Computed values

amorphous multicomponent oxide with In, Ga and Zn cations in a mole ratio of 1:1:2, O atom (neighbours Ga at 1.91 Å (which has 4 O), Zn at 1.98 Å (4 O), Zn at 2.11 Å (4 O), In at 2.45 Å (6 O), Zn at 2.45 Å (4 O)), defect-free melt-quenched model 3, after rearrangement to a lower-energy configuration, 1 eV broadening, energies calibrated against the measured peak of ZnO by LAK with a full core hole on r2SCAN geometries (remark: such values missed their lab check; a learned potential made the glass) => onset of the O K-edge absorption (where the cross-section reaches 0.25 Mb) 532.20 eV, centroid of the O K-edge absorption (over 528 to 548 eV) 538.15 eV, peak energy of the O K-edge absorption (1st of 3 peaks) 533.3 eV, peak energy of the O K-edge absorption (2nd of 3 peaks) 536.0 eV, peak energy of the O K-edge absorption (3rd of 3 peaks) 546.8 eV
reduced-density amorphous InGaZnO₄ (ρ = 4.75 g cm⁻³), O atom (neighbours Zn at 1.90 Å (which has 3 O), Ga at 1.94 Å (4 O), Zn at 1.98 Å (4 O), In at 2.48 Å (6 O)), defect-free quenched configuration #2, spectral broadening 1 eV, measured ZnO peak used as the energy calibration standard by r2SCAN with half a core hole (remark: such values missed their lab check; a learned potential made the glass) => onset of the O K-edge absorption (where the cross-section reaches 0.25 Mb) 532.24 eV, centroid of the O K-edge absorption (over 528 to 548 eV) 538.69 eV, peak energy of the O K-edge absorption (1st of 3 peaks) 537.1 eV, peak energy of the O K-edge absorption (2nd of 3 peaks) 538.9 eV, peak energy of the O K-edge absorption (3rd of 3 peaks) 545.3 eV